Simulation summary

At the r2SCAN+rVV10 level, Hf(NO3)4 adsorbed on β-Si3N4(0001) with 6.0 OH and 6.0 NH per nm² (1.50 nm² cell) (remark: includes a surface proton's move; the slab has a lower form) shows a change in the surface-normal dipole moment per cell on adsorption, positive if its positive end is on the vacuum side of -0.04 e Å, a zero-point energy correction to the adsorption energy of 0.05 eV and an adsorption entropy ΔS$_{ads}$ at 250 °C and 1 bar, harmonic approximation of -217 J/(mol K).

At the r2SCAN+rVV10 level, hydridodimethylaluminium adsorbed on methylated a-SiO$_{2}$ (SiOCH model) with 2.8 Si-CH$_{3}$ and 1.4 OH per nm² (1.45 nm² of surface per supercell) (remark: one patch of a glass that a learned potential made; the slab may have a lower form) shows a change in the surface-normal dipole moment per cell on adsorption, positive if its positive end is on the vacuum side of -0.34 e Å, a zero-point energy correction to the adsorption energy of 0.07 eV and an adsorption entropy ΔS$_{ads}$ at 250 °C and 1 bar, harmonic approximation of -181 J/(mol K).

According to r2SCAN+rVV10, tricarbonyl(cycloheptatriene)molybdenum adsorbed on bare Mo(110) surface (1.12 nm² of surface per supercell) (remark: the adsorbed molecule has a nearly broken bond) has a change in the surface-normal dipole moment per cell on adsorption, positive if its positive end is on the vacuum side of 0.35 e Å, a Φ(with adsorbate) − Φ(without adsorbate) of -0.63 eV, a zero-point energy correction to the adsorption energy of -0.24 eV and an adsorption entropy ΔS$_{ads}$ at 250 °C and 1 bar, harmonic approximation of -244 J/(mol K).

According to r2SCAN+rVV10, H2 adsorbed on AlN(0001), with NH2 on three in four of the top Al atoms and NH3 on the rest, carrying the product of Ru(tmm)(CO)3 → Ru(tmm)(CO)2* + CO (1.00 nm² of surface per supercell) (remark: the polar slab has an unscreened field; the precursor's own reaction is doubtful) has a change in the surface-normal dipole moment per cell on adsorption, positive if its positive end is on the vacuum side of 0.01 e Å, a zero-point energy correction to the adsorption energy of 0.04 eV and an adsorption entropy ΔS$_{ads}$ at 250 °C and 1 bar, harmonic approximation of -62 J/(mol K).

At the r2SCAN+rVV10 level, butanal adsorbed on bare Pt(111) surface (1.07 nm² of surface per supercell) (remark: its electronic state is in doubt) shows a change in the surface-normal dipole moment per cell on adsorption, positive if its positive end is on the vacuum side of 0.37 e Å, a Φ(with adsorbate) − Φ(without adsorbate) of -0.63 eV, a zero-point energy correction to the adsorption energy of -0.01 eV and an adsorption entropy ΔS$_{ads}$ at 250 °C and 1 bar, harmonic approximation of -194 J/(mol K).

According to r2SCAN+rVV10, trichloro(cyclopentadienyl)hafnium adsorbed on hydroxylated monoclinic ZrO2(-111), with 4.5 bridging OH per nm² (1.33 nm² cell) (remark: includes a rearrangement of the surface) has a change in the surface-normal dipole moment per cell on adsorption, positive if its positive end is on the vacuum side of -0.09 e Å, a zero-point energy correction to the adsorption energy of 0.03 eV and an adsorption entropy ΔS$_{ads}$ at 250 °C and 1 bar, harmonic approximation of -212 J/(mol K).

According to r2SCAN+rVV10, tetrakis(dimethylamido)titanium adsorbed on bare Cu(111) surface (0.88 nm² of surface per supercell) (remark: crowded by its periodic images) has a change in the surface-normal dipole moment per cell on adsorption, positive if its positive end is on the vacuum side of 0.93 e Å, a Φ(with adsorbate) − Φ(without adsorbate) of -1.90 eV, a zero-point energy correction to the adsorption energy of 0.07 eV and an adsorption entropy ΔS$_{ads}$ at 250 °C and 1 bar, harmonic approximation of -261 J/(mol K).

According to r2SCAN+rVV10, H2 adsorbed on a full inhibitor layer of acetylacetone (enol) (bound by Hacac + OH* → C5H7O2* + H2O; 3.1 per nm²) on amorphous Ta$_{2}$O$_{5}$ with 4.7×10¹⁴ OH/cm² (1.27 nm² of surface per supercell) (remark: one patch of a glass that a learned potential made; the slab has a lower form) has a change in the surface-normal dipole moment per cell on adsorption, positive if its positive end is on the vacuum side of 0.00 e Å, a zero-point energy correction to the adsorption energy of 0.05 eV and an adsorption entropy ΔS$_{ads}$ at 250 °C and 1 bar, harmonic approximation of -68 J/(mol K).

According to r2SCAN+rVV10, PH3 adsorbed on amorphous Al$_{2}$O$_{3}$ with 7.2×10¹⁴ OH/cm² (1.11 nm² of surface per supercell) (remark: includes a surface proton's move; one patch of a glass that a learned potential made; the slab has a lower form) has a change in the surface-normal dipole moment per cell on adsorption, positive if its positive end is on the vacuum side of 0.28 e Å, a zero-point energy correction to the adsorption energy of 0.07 eV and an adsorption entropy ΔS$_{ads}$ at 250 °C and 1 bar, harmonic approximation of -121 J/(mol K).

At the r2SCAN+rVV10 level, H2O adsorbed on a full inhibitor layer of hexafluoroacetylacetone (enol) (bound by Hhfac → C5HO2F6* + ½ H2; 2.0 per nm²) on bare W(110) surface (1.48 nm² of surface per supercell) shows a change in the surface-normal dipole moment per cell on adsorption, positive if its positive end is on the vacuum side of 0.23 e Å, a Φ(with adsorbate) − Φ(without adsorbate) of -0.29 eV, a zero-point energy correction to the adsorption energy of 0.10 eV and an adsorption entropy ΔS$_{ads}$ at 250 °C and 1 bar, harmonic approximation of -147 J/(mol K).

At the r2SCAN+rVV10 level, pyridine adsorbed on amorphous HfO2 with 6.7 OH per nm² (1.19 nm² cell) (remark: one patch of a glass that a learned potential made) shows a change in the surface-normal dipole moment per cell on adsorption, positive if its positive end is on the vacuum side of 0.26 e Å, a zero-point energy correction to the adsorption energy of 0.06 eV and an adsorption entropy ΔS$_{ads}$ at 250 °C and 1 bar, harmonic approximation of -169 J/(mol K).

At the r2SCAN+rVV10 level, bis(acetylacetonato)dicarbonylruthenium adsorbed on bare Ru(0001) surface (1.57 nm² of surface per supercell) (remark: the adsorbed molecule has a nearly broken bond) shows a change in the surface-normal dipole moment per cell on adsorption, positive if its positive end is on the vacuum side of 0.97 e Å, a Φ(with adsorbate) − Φ(without adsorbate) of -1.14 eV, a zero-point energy correction to the adsorption energy of -0.15 eV and an adsorption entropy ΔS$_{ads}$ at 250 °C and 1 bar, harmonic approximation of -249 J/(mol K).

According to r2SCAN+rVV10, SiH3Cl adsorbed on H-terminated Si(110) (one H per top-layer Si atom) (1.25 nm² of surface per supercell) has a change in the surface-normal dipole moment per cell on adsorption, positive if its positive end is on the vacuum side of 0.04 e Å, a zero-point energy correction to the adsorption energy of 0.02 eV and an adsorption entropy ΔS$_{ads}$ at 250 °C and 1 bar, harmonic approximation of -124 J/(mol K).

At the r2SCAN+rVV10 level, butanethiol adsorbed on bare Ir(111) (1.02 nm² cell) shows a change in the surface-normal dipole moment per cell on adsorption, positive if its positive end is on the vacuum side of 0.70 e Å, a Φ(with adsorbate) − Φ(without adsorbate) of -1.24 eV, a zero-point energy correction to the adsorption energy of 0.01 eV and an adsorption entropy ΔS$_{ads}$ at 250 °C and 1 bar, harmonic approximation of -191 J/(mol K).

At the r2SCAN+rVV10 level, pyridine adsorbed on TiN (100), bare (1.16 nm² of surface per supercell) shows a change in the surface-normal dipole moment per cell on adsorption, positive if its positive end is on the vacuum side of -0.31 e Å, a Φ(with adsorbate) − Φ(without adsorbate) of 0.45 eV, a zero-point energy correction to the adsorption energy of -0.04 eV and an adsorption entropy ΔS$_{ads}$ at 250 °C and 1 bar, harmonic approximation of -192 J/(mol K).